DFT results

Ag₂HgSiS₄ (Pmn2₁, No. 31), holes by r2SCAN+SOC (remark: The undoped crystal's own electrons and holes change the coefficient by 10 μV/K or more up to 10¹⁸ per cm³ at 900 K, and the second set's often at heavier doping and lower temperature too. Those values hang on the gap, and on giving electrons and holes the same relaxation time. r2SCAN usually makes a gap too narrow. HSE06 gives these bands a gap of 1.65 eV) → highest power factor over relaxation time (300 K) 5.7 ×10¹⁰ W/(m K² s), highest power factor over relaxation time (600 K) 16 ×10¹⁰ W/(m K² s), highest power factor over relaxation time (900 K) 25 ×10¹⁰ W/(m K² s)
chalcopyrite ZnSiN₂, electrons by r2SCAN+SOC → highest power factor over relaxation time (300 K) 4.6 ×10¹⁰ W/(m K² s), highest power factor over relaxation time (600 K) 13 ×10¹⁰ W/(m K² s), highest power factor over relaxation time (900 K) 25 ×10¹⁰ W/(m K² s)
zinc blende ZnPo, electrons by r2SCAN+SOC (remark: The undoped crystal's own electrons and holes change the coefficient by 10 μV/K or more up to 10¹⁸ per cm³ at 300 K, up to 10¹⁸ at 600 K and up to 10¹⁹ at 900 K, and the second set's often at heavier doping and lower temperature too. Those values hang on the gap, and on giving electrons and holes the same relaxation time. r2SCAN can close a real gap. HSE06 gives these bands no gap) → highest power factor over relaxation time (300 K) 0.76 ×10¹⁰ W/(m K² s), highest power factor over relaxation time (600 K) 4.1 ×10¹⁰ W/(m K² s), highest power factor over relaxation time (900 K) 17 ×10¹⁰ W/(m K² s)
inverse spinel Zn₂SnO₄ (Imma, No. 74), holes by HSE06+SOC → highest power factor over relaxation time (300 K) 26 ×10¹⁰ W/(m K² s), highest power factor over relaxation time (600 K) 34 ×10¹⁰ W/(m K² s), highest power factor over relaxation time (900 K) 39 ×10¹⁰ W/(m K² s)